Calculated properties

Crystal  Space group  System  Method  Result
Ge5C3  P-43m  -  GGA-PBE  formation energy 0.60 eV atom⁻¹
Sc2SiO5  Cmc21  -  GGA-PBEsol  electron band mass 1.19 m_e
Hf3Zr2C2N3  R3m  +1.6% biaxial strain in the (0001) plane  PET-OMAD-S (machine-learned potential)  strain energy 7.943 meV per atom; direction-averaged in-plane stress σ_ip (positive for tension) 6.574 GPa
Ga6PAs5  P3m1  under biaxial strain of -1.2% in the (10-10) plane  PBE0@PBE  calculated E_gap 1.93 eV